DFT results

compound, space group, functional, remark, result
HoNaS2, "R-3m, rhombohedral", r2SCAN, -, Na RMS displacement per axis at 0 K 0.071 angstrom; Ho RMS displacement per axis at 0 K 0.034 angstrom; S RMS displacement per axis at 0 K 0.051 angstrom
CaAl2Si2-type Cd2BaAs2, -, r2SCAN with spin–orbit coupling, "The undoped crystal's own electrons and holes change the coefficient by 10 μV/K or more up to 10¹⁹ per cm³ at 900 K, and the second set's often at heavier doping and lower temperature too. Those values hang on the gap, and on giving electrons and holes the same relaxation time. r2SCAN usually makes a gap too narrow. HSE06 gives these bands a gap of 0.88 eV", intrinsic carrier concentration at 600 K 3.2e+16 per cm³; intrinsic carrier concentration at 900 K 6.1e+17 per cm³